DFT results

[transition-state theory on r2SCAN+rVV10] clean Ru(0001) surface, reaction BuNH2 → C4H10N* + H* (by N-H scission; BuNH2 = butylamine), 1.01 nm² surface unit cell, gas-phase pressure of 10 Pa (remark: this method missed its lab check on sticking probabilities; assumes that the H is carried off; with estimated vibrations): log10 of the net rate per site in s⁻¹ at 150 °C, ignoring competing reactions = -0.5, log10 of the net rate per site in s⁻¹ at 250 °C, ignoring competing reactions = 2.0, log10 of the net rate per site in s⁻¹ at 350 °C, ignoring competing reactions = 3.6, log10 of the net rate per site in s⁻¹ at 450 °C, ignoring competing reactions = 3.6
[transition-state theory on optB88-vdW//r2SCAN+rVV10] clean Mo(110) surface, reaction MoO2Cl2 → MoO2Cl* + Cl* at a full inhibitor layer of butylphosphonic acid (bound by BuPO3H2 → PC4H10O3* + ½ H2; 5.9 per nm²), 1.54 nm² surface unit cell, gas-phase pressure of 10 Pa (remark: not checked against measurements; from a constrained structure, not a true saddle; its electronic state is in doubt; the adsorbed precursor is ionized, so this holds only at about one per cell; the final products' energy is unknown; the inhibitors move aside, over an unknown barrier; with estimated vibrations): log10 of the net rate per site in s⁻¹ at 250 °C, ignoring competing reactions = -51.9, log10 of the net rate per site in s⁻¹ at 400 °C, ignoring competing reactions = -40.6, log10 of the net rate per site in s⁻¹ at 550 °C, ignoring competing reactions = -33.4
[transition-state theory on r2SCAN+rVV10] a-SiO2 in the dried state (surface concentration of free OH: 1.4/nm²) with Si sites that are strained and exposed, reaction MoCl5 → MoCl4* + Cl* at a full inhibitor layer of aniline (bound by aniline → C6H6N* + H*; 1.4 per nm²), 1.45 nm² surface unit cell, gas-phase pressure of 10 Pa (remark: not checked against measurements; one patch of a glass that a learned potential made; the product can fall back, so it assumes a further step that takes 1 s; the slab has a lower form; with estimated vibrations): log10 of the net rate per site in s⁻¹ at 250 °C, ignoring competing reactions = -5.9, log10 of the net rate per site in s⁻¹ at 400 °C, ignoring competing reactions = -7.6, log10 of the net rate per site in s⁻¹ at 550 °C, ignoring competing reactions = -8.6
[transition-state theory on optB88-vdW//r2SCAN+rVV10] clean W(110) surface, reaction Ta(NtBu)(NMe2)3 → C10H26N4Ta* + H* (by C-H scission; Ta(NtBu)(NMe2)3 = (tert-butylimido)tris(dimethylamido)tantalum) at a full inhibitor layer of aniline (bound by aniline → C6H6N* + ½ H2; 2.0 per nm²), 1.48 nm² surface unit cell, gas-phase pressure of 10 Pa (remark: not checked against measurements; assumes that the H is carried off; with estimated vibrations): log10 of the net rate per site in s⁻¹ at 150 °C, ignoring competing reactions = 2.1, log10 of the net rate per site in s⁻¹ at 250 °C, ignoring competing reactions = 0.4, log10 of the net rate per site in s⁻¹ at 350 °C, ignoring competing reactions = -0.8
[transition-state theory on optB88-vdW//r2SCAN+rVV10] bare Cu(111), reaction RuCp2 → C10H9Ru* + H* (by C-H scission; RuCp2 = bis(cyclopentadienyl)ruthenium), 0.88 nm² cell, gas at 10 Pa (remark: r2SCAN+rVV10 missed its lab check on sticking probabilities; assumes that the H is carried off): log10 of the net rate per site in s⁻¹ at 150 °C, ignoring competing reactions = -3.6, log10 of the net rate per site in s⁻¹ at 250 °C, ignoring competing reactions = -2.8, log10 of the net rate per site in s⁻¹ at 350 °C, ignoring competing reactions = -2.3, log10 of the net rate per site in s⁻¹ at 450 °C, ignoring competing reactions = -1.9
[transition-state theory on rev-vdW-DF2//r2SCAN+rVV10] amorphous Al2O3 with 7.2 OH per nm², reaction O-H* + MoO2Cl2 → O-MoO2Cl* + HCl at a full inhibitor layer of hexafluoroacetylacetone (enol) (bound by Hhfac + OH* → C5HO2F6* + H2O; 2.7 per nm²), 1.11 nm² cell, gas at 10 Pa (remark: not checked against measurements; one patch of a glass that a learned potential made; the slab has a lower form; with estimated vibrations): log10 of the net rate per site in s⁻¹ at 250 °C, ignoring competing reactions = -12.4, log10 of the net rate per site in s⁻¹ at 400 °C, ignoring competing reactions = -9.9, log10 of the net rate per site in s⁻¹ at 550 °C, ignoring competing reactions = -8.2
[transition-state theory on r2SCAN+rVV10] amorphous Ta2O5 with 4.7×10¹⁴ OH/cm², reaction [C2H5O]* + MoCl5 → Cl* + [C2H5O]MoCl4 at a full inhibitor layer of ethanol (bound by EtOH + OH* → C2H5O* + H2O; 4.7 per nm²), 1.27 nm² surface unit cell, gas-phase pressure of 10 Pa (remark: not checked against measurements; a higher saddle may lie on the way; from a constrained structure, not a true saddle; in the adsorbed product the ligand only bridges to the surface; one patch of a glass that a learned potential made; the products lie above the transition state; the slab has a lower form; the top may be a constrained point on the way into the layer; with estimated vibrations): log10 of the net rate per site in s⁻¹ at 250 °C, ignoring competing reactions = 1.9, log10 of the net rate per site in s⁻¹ at 400 °C, ignoring competing reactions = 1.3, log10 of the net rate per site in s⁻¹ at 550 °C, ignoring competing reactions = 1.0
[transition-state theory on optB88-vdW//r2SCAN+rVV10] β-Si3N4(0001) with 6.0 OH and 6.0 NH per nm², reaction O-H* + HfCl4 → O-HfCl3* + HCl, 1.50 nm² cell, gas at 10 Pa (remark: r2SCAN+rVV10 missed its lab check on sticking probabilities; a lower path may exist; includes a surface proton's move; the slab has a lower form): log10 of the net rate per site in s⁻¹ at 150 °C, ignoring competing reactions = -5.9, log10 of the net rate per site in s⁻¹ at 250 °C, ignoring competing reactions = -2.6, log10 of the net rate per site in s⁻¹ at 350 °C, ignoring competing reactions = -2.0, log10 of the net rate per site in s⁻¹ at 450 °C, ignoring competing reactions = -1.8
[transition-state theory on optB88-vdW//r2SCAN+rVV10] clean TiN(100) surface, reaction Mo(PhEt)2 → Mo(PhEt)* + PhEt* (Mo(PhEt)2 = bis(ethylbenzene)molybdenum) at a full inhibitor layer of aniline (bound by aniline → C6H6N* + ½ H2; 4.5 per nm²), 1.78 nm² surface unit cell, gas-phase pressure of 10 Pa (remark: not checked against measurements; a structure isn't fully relaxed; a surface atom is drawn up, over an unknown barrier; from a constrained structure, not a true saddle; its electronic state is in doubt; the final products' energy is unknown; with estimated vibrations): log10 of the net rate per site in s⁻¹ at 150 °C, ignoring competing reactions = -56.9, log10 of the net rate per site in s⁻¹ at 250 °C, ignoring competing reactions = -46.4, log10 of the net rate per site in s⁻¹ at 350 °C, ignoring competing reactions = -39.2
[transition-state theory on HSE06-D3(BJ)//r2SCAN+rVV10] amorphous TiO2 with 4.1×10¹⁴ OH/cm², reaction HfCp2Me2 → Hf(C5H5)2Me* + Me* (HfCp2Me2 = bis(cyclopentadienyl)dimethylhafnium), 1.46 nm² surface unit cell, gas-phase pressure of 10 Pa (remark: r2SCAN+rVV10 missed its lab check on sticking probabilities; a lower path may exist; one patch of a glass that a learned potential made; the product can fall back, so it assumes a further step that takes 1 s; with estimated vibrations): log10 of the net rate per site in s⁻¹ at 150 °C, ignoring competing reactions = 2.3, log10 of the net rate per site in s⁻¹ at 250 °C, ignoring competing reactions = 0.0, log10 of the net rate per site in s⁻¹ at 350 °C, ignoring competing reactions = -2.6, log10 of the net rate per site in s⁻¹ at 450 °C, ignoring competing reactions = -4.4
[transition-state theory on HSE06-D3(BJ)//r2SCAN+rVV10] amorphous Si2N2O with 1.7 NH2, 3.4 OH and 3.4 NH per nm², reaction O-H* + SiH4 → O-SiH3* + H2, 1.18 nm² cell, gas at 10 Pa (remark: r2SCAN+rVV10 missed its lab check on sticking probabilities; its edge-sharing tetrahedra may be unusually reactive; one patch of a glass that a learned potential made; the slab has a lower form): log10 of the net rate per site in s⁻¹ at 150 °C, ignoring competing reactions = -10.4, log10 of the net rate per site in s⁻¹ at 250 °C, ignoring competing reactions = -8.1, log10 of the net rate per site in s⁻¹ at 350 °C, ignoring competing reactions = -6.5, log10 of the net rate per site in s⁻¹ at 450 °C, ignoring competing reactions = -5.4
[transition-state theory on optB88-vdW//r2SCAN+rVV10] bare Si0.5Ge0.5(100) slab whose surface dimers are buckled with p(2×2) periodicity, reaction Ge2H6 → GeH2(GeH3)* + H*, 1.22 nm² surface unit cell, gas-phase pressure of 10 Pa (remark: r2SCAN+rVV10 missed its lab check on sticking probabilities; a lower path may exist; one random arrangement of the alloy; the product can fall back, so it assumes a further step that takes 1 s): log10 of the net rate per site in s⁻¹ at 150 °C, ignoring competing reactions = 4.0, log10 of the net rate per site in s⁻¹ at 250 °C, ignoring competing reactions = 3.3, log10 of the net rate per site in s⁻¹ at 350 °C, ignoring competing reactions = 2.0, log10 of the net rate per site in s⁻¹ at 450 °C, ignoring competing reactions = 0.1
[transition-state theory on HSE06-D3(BJ)//r2SCAN+rVV10] amorphous HfO2 with 6.7×10¹⁴ OH/cm², reaction O-H* + HfCp2Me2 → O-Hf(C5H5)2Me* + CH4 (HfCp2Me2 = bis(cyclopentadienyl)dimethylhafnium) at a full inhibitor layer of aniline (bound by aniline + OH* → C6H6N* + H2O; 4.2 per nm²), 1.19 nm² surface unit cell, gas-phase pressure of 10 Pa (remark: not checked against measurements; from a constrained structure, not a true saddle; one patch of a glass that a learned potential made; the final products' energy is unknown; with estimated vibrations): log10 of the net rate per site in s⁻¹ at 150 °C, ignoring competing reactions = -65.1, log10 of the net rate per site in s⁻¹ at 250 °C, ignoring competing reactions = -53.2, log10 of the net rate per site in s⁻¹ at 350 °C, ignoring competing reactions = -45.1
[transition-state theory on HSE06-D3(BJ)//r2SCAN+rVV10] AlN(0001) with every outermost Al atom capped, 75% by NH2 and 25% by NH3, reaction N-H* + MoOF4 → N-MoOF3* + HF, 1.00 nm² surface unit cell, gas-phase pressure of 10 Pa (remark: r2SCAN+rVV10 missed its lab check on sticking probabilities; an unconfirmed saddle; includes a surface proton's move; other bonds change too; the polar slab has an unscreened field; the saddle may be that of another motion; with estimated vibrations): log10 of the net rate per site in s⁻¹ at 150 °C, ignoring competing reactions = 4.2, log10 of the net rate per site in s⁻¹ at 250 °C, ignoring competing reactions = 3.8, log10 of the net rate per site in s⁻¹ at 350 °C, ignoring competing reactions = 3.3, log10 of the net rate per site in s⁻¹ at 450 °C, ignoring competing reactions = 2.9
[transition-state theory on HSE06-D3(BJ)//r2SCAN+rVV10] hydroxylated m-ZrO2(-111) with 4.5 bridging OH/nm², reaction [C4H8O]H* + HfCl4 → [C4H8O]HfCl3* + HCl at a full inhibitor layer of butanal (bound by butanal + H* → C4H9O*; 3.0 per nm²), less one molecule per cell,, 1.33 nm² surface unit cell, gas-phase pressure of 10 Pa (remark: not checked against measurements; an unconfirmed saddle; with estimated vibrations): log10 of the net rate per site in s⁻¹ at 150 °C, ignoring competing reactions = -18.8, log10 of the net rate per site in s⁻¹ at 250 °C, ignoring competing reactions = -12.7, log10 of the net rate per site in s⁻¹ at 350 °C, ignoring competing reactions = -8.6
[transition-state theory on r2SCAN+rVV10] clean Pt(111) surface, reaction MoO2Cl2 → MoO2Cl* + Cl* at a full inhibitor layer of ethanol (bound by EtOH → C2H5O* + ½ H2; 4.2 per nm²), 1.67 nm² surface unit cell, gas-phase pressure of 10 Pa (remark: not checked against measurements; from a constrained structure, not a true saddle; the inhibitors move aside, over an unknown barrier; the product can fall back, so it assumes a further step that takes 1 s; the reference layer relaxed to a lower form; the top may be a constrained point on the way into the layer; with estimated vibrations): log10 of the net rate per site in s⁻¹ at 250 °C, ignoring competing reactions = -3.7, log10 of the net rate per site in s⁻¹ at 400 °C, ignoring competing reactions = -5.8, log10 of the net rate per site in s⁻¹ at 550 °C, ignoring competing reactions = -7.1